HSE06 gives CO2 (Cmce) (at 1 GPa) a calculated smallest valence-to-conduction band gap at the same k-point of 9.245 eV and a harmonic mean of the directional hole effective masses of 2.338 m_e.